First-principles data

Stillinger-Weber (force field) predicts that CdZn5S2Se4 [R3, rhombohedral] has a Voigt–Reuss–Hill shear modulus of 34.26 GPa, an aggregate Young's modulus Y (VRH) of 89.52 GPa, a single-crystal elastic constant C11 of 127.6 GPa, a single-crystal elastic constant C12 of 57.60 GPa, a single-crystal elastic constant C13 of 49.23 GPa and a single-crystal elastic constant C33 of 126.6 GPa.